DFT results

Pb$_{2}$MgCdSn$_{2}$Se$_{6}$ (space group C2), -1% biaxial strain parallel to (010) by DFT-r2SCAN -> E$_{strain}$ 1.775 meV per atom, average in-plane normal stress (+ tensile, − compressive) -1.031 GPa
Al$_{2}$NP (space group R3m), -0.8% biaxial strain parallel to (10-10) by PET-MAD-S 1.6+D3(BJ) (machine-learned potential) -> E$_{strain}$ 1.539 meV per atom, average in-plane normal stress (+ tensile, − compressive) -2.176 GPa
In$_{5}$Ga$_{3}$As$_{5}$Sb$_{3}$ (space group R3m), +2.4% biaxial strain parallel to (0001) by vdW-DF3-opt2 -> E$_{strain}$ 8.892 meV per atom, average in-plane normal stress (+ tensile, − compressive) 2.104 GPa
WTi$_{2}$S$_{2}$Se$_{4}$ (space group P3m1), -2% biaxial strain parallel to (0001) by PET-OMat-S+D3(BJ) (machine-learned potential) -> E$_{strain}$ 10.69 meV per atom, average in-plane normal stress (+ tensile, − compressive) -4.263 GPa
CaAg$_{6}$Ge$_{2}$ (space group P4/mmm), -2% biaxial strain parallel to (001) by PET-OMat-S (machine-learned potential) -> E$_{strain}$ 2.592 meV per atom, average in-plane normal stress (+ tensile, − compressive) -1.069 GPa
Y2NbVO8 (space group I-4m2), +1% biaxial strain in the (110) plane by DFT-PBEsol -> E$_{strain}$ 1.426 meV per atom, average in-plane normal stress (+ tensile, − compressive) 1.758 GPa
Ti9Al3C2N (space group P-3m1), -3.6% biaxial strain in the (10-10) plane by MACE-MPA-0 (machine-learned potential) -> E$_{strain}$ 37.35 meV per atom, average in-plane normal stress (+ tensile, − compressive) -12.46 GPa
Cd$_{3}$Hg$_{2}$SSe$_{4}$ (space group R3m), [0001] axis strained uniaxially by +2% by DFT-r2SCAN -> E$_{strain}$ 2.013 meV per atom, uniaxial stress (tension positive) 1.208 GPa
CaEuFe$_{4}$Si$_{4}$ (space group Cmmm), -3% biaxial strain parallel to (010) by DFT-r2SCAN (remark: doubtful) -> E$_{strain}$ 18.31 meV per atom, average in-plane normal stress (+ tensile, − compressive) -6.493 GPa
delafossite CuGaO$_{2}$ (space group R-3m), [11-20] axis strained uniaxially by +1.5% by DFT-PBEsol -> E$_{strain}$ 1.370 meV per atom, uniaxial stress (tension positive) 2.863 GPa
wurtzite ZnO (space group P63mc), +1.2% biaxial strain in the (10-10) plane by PET-OMat-S+D3(BJ) (machine-learned potential) -> E$_{strain}$ 2.009 meV per atom, average in-plane normal stress (+ tensile, − compressive) 2.191 GPa
TiMnCo4 (space group F-43m), +3% biaxial strain in the (001) plane by MACE-MPA-0 (machine-learned potential) -> E$_{strain}$ 14.82 meV per atom, average in-plane normal stress (+ tensile, − compressive) 6.109 GPa
NbP$_{2}$ (space group C2/m), +3% biaxial strain in (001), no Poisson relaxation by N12 -> E$_{strain}$ 33.16 meV per atom, average in-plane normal stress (+ tensile, − compressive) 11.44 GPa
SiP$_{2}$O$_{6}$F$_{2}$ (space group P-3), +1.5% biaxial strain in (0001), no Poisson relaxation by MACE-MPA-0+D3(BJ) (machine-learned potential) -> E$_{strain}$ 2.198 meV per atom, average in-plane normal stress (+ tensile, − compressive) 1.881 GPa
In$_{2}$Ga$_{2}$STe$_{5}$ (space group Cm), +4.5% biaxial strain in (100), no Poisson relaxation by PET-OMAD-S (machine-learned potential) -> E$_{strain}$ 21.85 meV per atom, average in-plane normal stress (+ tensile, − compressive) 2.185 GPa
LaY$_{2}$ScP$_{4}$ (space group Imma), -2.25% biaxial strain parallel to (001) by DFT-r2SCAN -> E$_{strain}$ 13.55 meV per atom, average in-plane normal stress (+ tensile, − compressive) -4.277 GPa
RuZn$_{7}$ (space group Fm-3m), [001] axis strained uniaxially by -2% by DFT-r2SCAN (remark: doubtful) -> E$_{strain}$ 1.982 meV per atom
Ag$_{2}$SnSe$_{3}$ (space group Cmc2$_{1}$), -4.5% biaxial strain parallel to (001) by PET-OMAD-S (machine-learned potential) -> E$_{strain}$ 21.94 meV per atom, average in-plane normal stress (+ tensile, − compressive) -2.815 GPa
Sr$_{2}$RuAlO$_{6}$ (space group Fm-3m), +1% biaxial strain parallel to (001) by MACE-MPA-0 (machine-learned potential) (remark: not the ground state) -> E$_{strain}$ 1.853 meV per atom, average in-plane normal stress (+ tensile, − compressive) 2.471 GPa
Ni$_{3}$In (space group P6$_{3}$/mmc), +1.5% biaxial strain parallel to (0001) by CHGNet 0.3.0 (machine-learned potential) -> E$_{strain}$ 3.413 meV per atom, average in-plane normal stress (+ tensile, − compressive) 2.499 GPa
L12 TiPd$_{3}$ (space group Pm-3m), +1.2% biaxial strain parallel to (111) by DFT-HSE06 -> E$_{strain}$ 5.025 meV per atom, average in-plane normal stress (+ tensile, − compressive) 4.391 GPa
CdTl$_{4}$P$_{4}$Se (space group R3m), uniaxial [1-100] strain of +3.6%, laterally clamped by SevenNet-0+D3(BJ) (machine-learned potential) -> E$_{strain}$ 7.464 meV per atom, uniaxial stress (tension positive) 2.338 GPa
TiRh4Zn2Ge (space group P4/mmm), +2% biaxial strain in the (001) plane by DFT-r2SCAN (remark: doubtful) -> E$_{strain}$ 7.466 meV per atom
Cd$_{5}$HgS$_{3}$TeSe$_{2}$ (space group Cm), -2.4% biaxial strain parallel to (001) by Stillinger-Weber (force field) -> E$_{strain}$ 10.43 meV per atom, average in-plane normal stress (+ tensile, − compressive) -2.635 GPa